formula & symmetry & case & theory & remark & result \\
\hline
Al$_{3}$SbAs$_{2}$ & #164 & P-3m1 order with 17% unlike pairs & r2SCAN & - & D$_{calc}$ 4.884 g cm⁻³; mean nearest-neighbour distance 2.645 Å; a-axis lattice constant 3.786 Å; unit-cell edge length c 19.31 Å \\
Pd$_{2}$Fe$_{5}$Mn & #139 & - & LAK & - & magnetic moment per atom 2.38 μB/atom \\
Fe$_{6}$BN$_{2}$ & #162 & at 15 GPa & PBEsol+SOC & - & mean density of states in a window of roughly ±0.2 eV centred on E$_{F}$ 1.112 states/eV per atom; maximum local spin moment 1.418 Bohr magnetons; largest single-atom μ$_{orb}$ (magnitude) 0.018 Bohr magnetons \\
Cs$_{2}$TeO$_{2}$F$_{4}$ & #139 & at 4 GPa & HSE06 & - & theoretical bandgap energy 5.33 eV \\
AlIn$_{3}$Sc$_{2}$N$_{6}$ & #156 & +2.4% biaxial strain in the (0001) plane & r2SCAN & - & strain energy E$_{s}$ 18.13 meV/atom; mean in-plane stress σ$_{∥}$ (positive = tensile) 10.40 GPa \\
Al$_{2}$Pd$_{5}$Yb & #139 & - & optB86b-vdW & 4f levels left out & theoretical bandgap energy 0.00 eV \\
PtMnLaGe$_{2}$ & #119 & -1% biaxial strain in the (001) plane & PET-OMat-S (machine-learned potential) & - & strain energy E$_{s}$ 1.539 meV/atom; mean in-plane stress σ$_{∥}$ (positive = tensile) -1.276 GPa \\
V5Se2S2 & C2/m & +3.6% biaxial strain in the (001) plane, other dimensions held & r2SCAN & - & mean nearest-neighbour distance 2.450 Å; min. S–1NN distance 2.393 Å; longest S–X distance (X = first-shell neighbor) 2.532 Å \\
VTiHfTe$_{6}$ & #156 & - & vdW-DF-C09 & - & mean density of states in a window of roughly ±0.2 eV centred on E$_{F}$ 0.559 states/eV per atom; spin polarization P close to the Fermi level 43.45 %; maximum local spin moment 1.476 Bohr magnetons \\
Ge$_{2}$Sn$_{3}$ZnO$_{6}$ & #99 & - & r²SCANh & - & theoretical lowest direct band-gap energy E$_{dir}$ 1.739 eV \\
MgCdRh8Zn4Si2 & I4/mmm & - & mTASK & - & mean density of states in a window of roughly ±0.4 eV centred on E$_{F}$ 0.286 states/eV per atom \\
Nb$_{2}$Pb$_{4}$O$_{9}$ & #176 & on the lattice of Ba4Nb2O9 & HSE06 & - & mean nearest-neighbour distance 2.137 Å; average Pb-site bond length (first coordination sphere) 2.806 Å \\
Zn$_{8}$SeTe$_{7}$ & #160 & - & MACE-MPA-0 (machine-learned potential) & - & K$_{0}$ 47 GPa \\
CoIr$_{9}$Ru$_{2}$ & #123 & at 1.5 GPa & r2SCAN & - & a-axis lattice constant 3.818 Å; unit-cell edge length c 11.44 Å; D$_{calc}$ 19.84 g cm⁻³; mean nearest-neighbour distance 2.684 Å; min. Co–1NN distance 2.684 Å; longest Co–X distance (X = first-shell neighbor) 2.700 Å \\
Co$_{4}$NiGe$_{2}$ & #166 & +0.75% biaxial strain in the (0001) plane & HSE06 & - & theoretical bandgap energy 0.00 eV \\
Zr$_{2}$NbTe$_{3}$SSe$_{2}$ & #8 & - & optPBE-vdW & - & theoretical bandgap energy 0.00 eV \\